compound & space group & system & theory & average volume per atom [Å³/atom] \\
\hline
Ag$_2$CeAs$_2$ & P$\bar{3}$m1 & (10$\bar{1}$0)-plane biaxial strain: -0.5% & PET-OMat-S+D3(BJ) (machine-learned potential) & 21.1 \\